| Crystal | Case | Theory | Remark | C_Q (e²qQ/h) of ¹⁷O [MHz] |
|---|---|---|---|---|
| amorphous InGaZnO₄ quenched at 3 K/ps | O atom (bonded to 1 In and 2 Ga; 3.32 Å from the defect) at interstitial H (charge -1; as a hydroxyl; nearest metals Ga at 2.4 Å, Ga at 2.5 Å, Zn at 2.5 Å, Ga at 2.8 Å and In at 2.8 Å) | HSE06 on r2SCAN geometries | such values missed their lab check; a learned potential made the glass; the structure isn't a minimum in HSE06; metals trap two of the electrons, and in HSE06 such forms are almost never as stable as charge +1; includes a lasting rearrangement of the glass | 5.31 |